Ca on Al's site next to Ca on Al's site in alpha-Al2O3 [R-3c] (charge -1, spin 1/2, about C1 symmetry, nucleus: O with 2 Al at 1.85 to 1.92 Å and 2 Ca at 2.12 to 2.22 Å, with the most spin) was studied in r2SCAN on HSE06 geometries, where its eQV_zz/h at the ¹⁷O nucleus equals -7.80 MHz and its spin density integrated over the atom's Voronoi cell equals 0.469 electrons.

A F–Al defect pair (F_O–Al_Zr) in monoclinic zirconia [P21/c, monoclinic] (charge +1, spin 1/2, on the O site with 3 Zr at a mean 2.09 Å, about C1 symmetry, nucleus: O with 3 Zr at 2.13 to 2.24 Å and 1 O at 2.38 Å, with the most spin) was studied in r2SCAN on HSE06 geometries (remark: a lower, rearranged state exists), where its eQV_zz/h at the ¹⁷O nucleus equals -10.1 MHz and its spin density integrated over the atom's Voronoi cell equals 0.638 electrons.

A Ti–Si defect pair (Ti_Hf–Si_Hf) in ferroelectric orthorhombic hafnium oxide (charge -3, spin 3/2, about C1 symmetry, nucleus: O with 1 Si at 1.67 Å, 1 Hf at 2.11 Å and 1 Ti at 2.20 Å, 2.2 Å from the atom with the most spin) was studied in PBEsol on HSE06 geometries (remark: a state with opposed spins is lower; the ground state is unsure; the electron may be partly the host's own; the sign means little, as η is near 1), where its eQV_zz/h at the ¹⁷O nucleus equals -2.61 MHz.